First-principles data

r2SCAN+rVV10 run on (2×1) phase of H-covered Ge(001), reaction GeH3(g) + H* → GeH4(g) (abstraction by a radical) at a surface Ge atom, 2.56 nm² cell finished: zero-point correction to the adsorption energy before reaction = 0.04 eV, zero-point correction to the reaction energy (from the separated reactants to the separated products) = 0.06 eV
PBE0-D3(BJ)/SMD//B3LYP-D4 run on the aqueous oxidation of the Si-Si bond of Si(SiH3)(OH)2-SiH3 (a cluster model of silicon) by H2O2, 2 further explicit waters, etchant at 1 mol/L, multistep oxidation (remark: this method missed its lab check) finished: Gibbs energy of the reactant complex relative to the separated reactants (25 °C) = 14.0 kJ/mol, Gibbs energy of the first intermediate relative to the separated reactants (adduct, 25 °C) = 77.8 kJ/mol, Gibbs energy of the second intermediate relative to the separated reactants (adduct, 25 °C) = 43.9 kJ/mol, Gibbs energy of the third transition state relative to the separated reactants (Si-O forms, Si-Si breaks, O-O breaks and H transfer, 25 °C) = 69.5 kJ/mol, Gibbs energy of the product complex relative to the separated reactants (25 °C) = -510.3 kJ/mol
rev-vdW-DF2 run on amorphous SiO2 with 4.1 OH per nm², band of the symmetric N-C stretch of CH3 bonded to N (mixed with the rock of CH3 bonded to N; Si-N stretch of N bonded to two C and Si; the higher in wavenumber of 2 such; one mode per cell) at the reacting site after the step O-H* + SiMe2(NMe2)2 → O-SiMe(NMe2)2* + CH4, 1.5 nm² cell (remark: such values missed their lab check in r2SCAN+rVV10; one small patch, and a learned potential made the glass; the product may have lower forms) finished: harmonic wavenumber = 1001 cm-1
r2SCAN on HSE06 geometries run on α-quartz GeO2 (space group P3121), Al on Ge's site, charge +1, spin 1, about C2 symmetry, nucleus: O with 2 Ge at 1.72 to 1.76 Å, 2.74 Å from the atom with the most spin, mean of 2 alike (remark: in a test radical the isotropic part was over 25% off the all-electron value) finished: isotropic ¹⁷O hyperfine coupling a = -3.33 MHz, axial ¹⁷O hyperfine coupling b (A∥ = a + 2b) = -5.57 MHz
HSE06 at r2SCAN's lattice run on 4H-SiC, defect pair of Ge replacing Si and P replacing Si, 4H polytype, charge +1, Cs symmetry finished: mean distance from P to 4 C neighbours (for the defect's P) = 1.816 Å
HSE06 ΔSCF on r2SCAN+rVV10 geometries run on amorphous Ta2O5 with 4.7 OH groups/nm², S atom (bonded to H and C, and to Ta of the surface) of intact adsorbed EtSH, coverage 0.79 per nm² (remark: not checked against measurements; one small patch, and a learned potential made the glass; the surface is metastable, as it has a lower form) finished: core-level S 2p3/2 binding-energy shift (relative to S bonded to H and C in gaseous EtSH) = -0.62 eV
r2SCAN+rVV10 on rescaled PBEsol geometries run on Ni (112) surface (space group No. 225), unreconstructed, vicinal to (111) (remark: not checked against measurements) finished: surface energy = 2.80 J/m²; vs experiment: Ni (Fm-3m): mean surface energy = 2.28 J/m² (solid-vapor surface)
r2SCAN-D4/SMD//B3LYP-D4 run on nucleophilic cleavage of the Si–Br bond in Si(SiH3)3–Br (a cluster model for Si following a halogen etch) by the F⁻ anion in aqueous media, 1 further explicit water, etchant at 1 mol/L, associative path (remark: this method missed its lab check; rough, as its top isn't a saddle; with so few waters the barrier may be far off) finished: Gibbs energy barrier at 25 °C (largest rise from the reactants or any minimum reached first) = 21.7 kJ/mol, log10 of the Eyring rate per bond in s⁻¹ (25 °C, 1 mol/L of etchant) = 9.0
HSE run on wurtzite AlN (space group P63mc), Ti on Al's site next to interstitial H, net spin 0 μB at charge +2 and 1 μB at charge +1, in a metastable form at charge +2 (remark: one charge is never the lowest (negative U); the pair isn't bound at some charges; such energies were too low in their lab check) finished: vertical emission energy if radiative (electron capture at charge +2) = 2.15 eV, vertical photoionization energy (electron release from charge +1) = 3.97 eV, vertical emission energy if radiative (hole capture at charge +1) = 1.62 eV, vertical photoionization energy (hole release from charge +2) = 3.44 eV
HSE06 on r2SCAN+rVV10 geometries run on zinc blende Al0.75Sc0.25N with compensating vacancies on 2.08% of the cation sites and compensating vacancies on 2.08% of the N sites, stress-free, one quasi-random Al35Sc12N47 cell (remark: not checked against measurements) finished: energy relative to the wurtzite phase = 131.3 meV per formula unit
G0W0@ωB97X-D3(BJ)//ωB97X-D3(BJ) run on gaseous NbCl5(OH2), name: aquapentachloroniobium (remark: not checked against measurements) finished: binding energy of occupied level 7 (counted from the highest, with levels of like energy grouped) = 13.4 eV, binding energy of occupied level 8 (counted from the highest, with levels of like energy grouped) = 13.4 eV, binding energy of occupied level 9 (counted from the highest, with levels of like energy grouped) = 13.6 eV, binding energy of occupied level 10 (counted from the highest, with levels of like energy grouped) = 13.8 eV, binding energy of occupied level 11 (counted from the highest, with levels of like energy grouped) = 14.1 eV, binding energy of occupied level 12 (counted from the highest, with levels of like energy grouped) = 15.2 eV
r2SCAN + Landauer transport run on Mo substituting for Si at the (101) twin boundary in MnP-type NiSi, 1.98 solute atoms per nm² (remark: this method missed its lab check on pure metals' clean boundaries; a lower structure may exist; may not be converged) finished: specific resistance added to the clean boundary's = 0.83 fΩ m², specific resistance = 2.51 fΩ m², mean electron reflection probability = 61.0 %, Landauer conductance per area = 0.2436 ×10¹⁵ S/m²
r2SCAN+rVV10 run on single adatom of W on Cu(100) with one quarter of its top-layer sites taken by Zn (remark: this method missed its lab check on metal adatoms; the adatom is metastable, as it's lower once it enters or rearranges the surface; functionals disagree on its spin; the added element's arrangement is assumed) finished: adsorption energy from the free atom (negative if bound) = -3.390 eV
B3LYP-D4/C-PCM with no outer waters run on aqueous [Co(C5H7O2)2(H2O)2], octahedral, quartet, ligand bound by 4 carbonyl O; ligand, in any protonation state: acetylacetonate finished: O-H bond length of the most positive H = 0.970 Å, zero-point energy = 710.4 kJ/mol, coordination number of Co = 6
optB86b-vdW on r2SCAN geometries run on C1 W1 (space group No. 187), Re diffusion via vacancies, on W's site, paired with a vacancy of W (remark: not checked against measurements) finished: solute-vacancy binding energy (positive if they attract) = 0.14 eV
B2GP-PLYP-D3(BJ)//ωB97X-D3(BJ) run on the gas-phase ion-pair formation e⁻ + Cu(nacnac)(N2) → Cu(N2)⁻ + nacnac⁺ (rearranged) + e⁻, nacnac: N,N'-dimethyl-2,4-pentanediiminato (remark: not checked against measurements) finished: thermochemical threshold energy at 0 K = 7.65 eV
HSE06 on r2SCAN+rVV10 geometries run on a free-standing (100) film of 6 cation layers cut from monoclinic (P21/c) HfO2, with 1 × (3 O replaced by 2 N) on each face per 27 Å² cell (remark: not checked against measurements) finished: magnitude of the difference between its faces' vacuum levels = 0.00 eV
r2SCAN+rVV10 on rescaled rev-vdW-DF2 geometries run on Ta in place of one N atom in the top plane of the N-terminated ε-TaN(10-11) surface, Ta relaxes off the site (remark: the same calculation in rev-vdW-DF2 missed its lab check on pure metals; reference state: metastable, as a structure with a displaced host atom lies over 1 eV lower) finished: segregation energy (from the like site 4.8 Å deep, negative if this site is favored) = -6.58 eV
optB86b-vdW run on heterobilayer of monolayer H-MoTe2 over a polar monolayer of CuGaP2Se6, √3×√3 on 1×1 cells, rotated by 30°, the polar layer strained to fit, the polar layer's dipole towards H-MoTe2, which lies on its side with the Cu (remark: not checked against measurements; the polarity is only the starting one, as the polar layer doesn't keep both) finished: valence band offset (H-MoTe2's edge minus the polar layer's) = -0.056 eV, valence band edge of H-MoTe2 relative to the vacuum below the polar layer = -5.006 eV, conduction band offset (H-MoTe2's edge minus the polar layer's) = 0.460 eV, conduction band edge of H-MoTe2 relative to the vacuum below the polar layer = -3.836 eV
binary-encounter-Bethe (BEB) theory on G0W0 levels//ωB97X-D3(BJ) run on gaseous Se(NH2)(NEtMe), name: amido(ethylmethylamido)selenium (remark: not checked against measurements) finished: total electron-impact ionization cross section at 10 eV = 0.520 Å², total electron-impact ionization cross section at 12 eV = 1.53 Å², total electron-impact ionization cross section at 15 eV = 3.62 Å², total electron-impact ionization cross section at 20 eV = 7.78 Å², total electron-impact ionization cross section at 30 eV = 13.7 Å², total electron-impact ionization cross section at 50 eV = 18.2 Å²
HSE06 on r2SCAN geometries run on Mg-doped SiGe (F-43m, 6.25% of Si sites substituted, 1.5×10²¹ cm⁻³), ordered alloy, periodic array of neutral dopants, at the undoped r2SCAN lattice, no spin-orbit coupling (remark: not checked against measurements) finished: theoretical band gap of the undoped host = 1.091 eV
HSE06 on r2SCAN geometries run on amorphous Ga-Zn mixed oxide with a molar Ga-to-Zn ratio of 2:1, Ga atom (neighbours O at 1.90, 1.92, 1.93, 1.97 and 2.00 Å; nearest metal Zn at 2.96 Å; 3.78 Å from the defect) at an O vacancy (charge +2; the missing O was bonded to 2 Ga and 1 Zn; nearest metals Zn at 1.7 Å, Ga at 2.2 Å, Ga at 2.6 Å, Ga at 3.1 Å and Zn at 3.1 Å) (remark: such values missed their lab check; a learned potential made the glass; includes a lasting rearrangement of the glass) finished: quadrupole coupling C_Q of ⁷¹Ga = 17.7 MHz, field-gradient asymmetry η = 0.80
HSE06-D3//r2SCAN+rVV10 run on SiMe3(NMe2) adsorbed on a free monolayer of MoSe2, coverage 0.66 per nm², intact (remark: not checked against measurements) finished: adsorption energy (negative if bound) = -0.79 eV
ωB97X-D3(BJ) run on gaseous AlCl2(hmds)⁺, doublet, cation of: (bis(trimethylsilyl)amido)dichloroaluminium finished: Hirshfeld charge on the Al atom = 0.55 e, Hirshfeld charge on each Cl atom = -0.13 e, Hirshfeld charge on the bis(trimethylsilyl)amido ligand = 0.70 e, Hirshfeld spin population on the Al atom = 0.04, Hirshfeld spin population on each Cl atom = 0.02, Hirshfeld spin population on the bis(trimethylsilyl)amido ligand = 0.93